Computed values

According to DFT-PBEsol, the (11-20) surface of LaPdAuAg (R3m) (11.5 Å film) has a work function of 3.89 eV. At the DFT-HSE06 level, a neutral missing Zr atom (site 2 of 2) in AlCuZr (P-6m2) (cell size N_atoms = 36) shows a density of states within about 0.4 eV of the Fermi level of 0.531 states/eV per atom. At the PBEsol+DMFT level, Te-site Br (site 3 of 3) in Pt2TiSe3Te3 (P3m1) (1 out of 12) shows a largest lasting moment of a d shell in the paramagnet of 0.485 μB and a largest instantaneous moment of a d shell of 1.517 μB. At the PBEsol+DMFT level, a neutral missing Ir atom (next to 1 Co and 11 Ir) in CoIr8 (I4/mmm) (cell size N_atoms = 27) shows a largest lasting moment of a d shell in the paramagnet of 0.482 μB and a largest instantaneous moment of a d shell of 1.579 μB.